First-principles data

[r2SCAN meta-GGA] monoclinic ZrO2 (P21/c), Se incorporated on the O sublattice (Se_O), O site in a shell of 4 Zr, mean radius 2.21 Å, charge states +5 and +4 with net moments of 1 μB and 0 μB respectively (remark: it has rearranged away from the named sites; one charge is never the lowest (negative U); an unsure charge correction; one charge would lose its carrier to a band; such energies were too low in their lab check): vertical emission energy if radiative (electron capture at charge +5) = 3.69 eV
[DD-r2SCAN] monoclinic HfO2 (P21/c), Ba-H pair (Ba_Hf–H_i), spin magnetic moments of 1 and 0 μB in charge states 0 and -1, respectively, metastable in charge state -1 (remark: one charge is never the lowest (negative U); the host also self-traps holes; such values missed their lab check): vertical emission energy if radiative (hole capture at charge -1) = 0.53 eV, vertical photoionization energy (hole release from charge 0) = 3.55 eV
[DD-r2SCAN] ordered Hf0.5Zr0.5O2 (Pc), Au incorporated on the Hf sublattice (Au_Hf), spin magnetic moments of 1 and 0 μB in charge states -4 and -5, respectively, metastable in charge state -4 (remark: one charge is never the lowest (negative U); it has rearranged away from the named sites; an unsure charge correction; such values missed their lab check): vertical emission energy if radiative (electron capture at charge -4) = 1.15 eV, vertical photoionization energy (electron release from charge -5) = 3.38 eV
[HSE06 hybrid DFT] sphalerite-type CdTe, Ru incorporated on the Cd sublattice (Ru_Cd), spin magnetic moments of 0 and 1 μB in charge states +2 and +1, respectively (remark: such energies were too low in their lab check): vertical emission energy if radiative (electron capture at charge +2) = 1.01 eV, vertical photoionization energy (hole release from charge +2) = 0.50 eV
[DD-r2SCAN] diamond cubic Si, Au-Bi pair (Au_Si–Bi_Si), spin magnetic moments of 3 and 2 μB in charge states +1 and 0, respectively, metastable in charge state 0 (remark: the spin is unsure; such values missed their lab check): vertical emission energy if radiative (electron capture at charge +1) = 0.82 eV, vertical photoionization energy (electron release from charge 0) = 1.00 eV, vertical emission energy if radiative (hole capture at charge 0) = 0.15 eV, vertical photoionization energy (hole release from charge +1) = 0.33 eV
[DD-r2SCAN] w-AlN, Al antisite on the N site (Al_N), spin magnetic moments of 2 and 1 μB in charge states 0 and -1, respectively (remark: such values missed their lab check): vertical emission energy if radiative (electron capture at charge 0) = 1.35 eV, vertical photoionization energy (electron release from charge -1) = 2.76 eV, vertical emission energy if radiative (hole capture at charge -1) = 3.88 eV, vertical photoionization energy (hole release from charge 0) = 5.30 eV
[r2SCAN meta-GGA] 4H-SiC (P63mc), P on C's site next to interstitial C, on the quasi-cubic site of C, net spin 0 μB at charge +3 and 1 μB at charge +2, in a metastable form at charge +3 (remark: it has rearranged away from the named sites; the pair isn't bound at some charges; one charge would lose its carrier to a band; such energies were too low in their lab check): vertical emission energy if radiative (electron capture at charge +3) = 1.92 eV, vertical photoionization energy (hole release from charge +3) = 0.69 eV
[r2SCAN meta-GGA] A-La2O3, C incorporated on the O sublattice (C_O), spin magnetic moments of 1 and 2 μB in charge states +1 and 0, respectively, metastable in charge state 0 (remark: one charge is never the lowest (negative U); the host also self-traps holes; such energies were too low in their lab check): vertical emission energy if radiative (hole capture at charge 0) = 2.61 eV